Ta₄CrW₃N₄ (#107), -1.5% biaxial strain in the (001) plane | v2-sregTM | average DOS within approximately ±0.4 eV of the Fermi level: 0.282 states/eV per atom
LaRu₁₂ (#139) | SOGGA | average DOS within approximately ±0.4 eV of the Fermi level: 1.363 states/eV per atom